First-principles data

Q: What does r²SCAN give for a (100)-oriented surface of AuCd-type PtNb (PtNb termination above PtNb)?
A: The specific surface energy is 2.28 J/m².

Q: What does r²SCAN+rVV10 give for a (011)-oriented surface of orthorhombic Bi$_2$ZnSr$_2$ in Ibam (Bi termination above Sr)?
A: The specific surface energy is 0.67 J/m².

Task: estimate the r²SCAN result for a (012)-oriented surface of monoclinic Pd$_3$NiSi$_4$ in P2$_1$/m (4 Si termination above NiPd$_3$).
Answer: specific surface energy 1.29 J/m²

Task: estimate the r²SCAN result for a (010)-oriented surface of monoclinic PtY$_6$S$_5$ in C2/m (Y$_2$S$_2$ termination above Y$_2$PtS).
Answer: specific surface energy 1.14 J/m²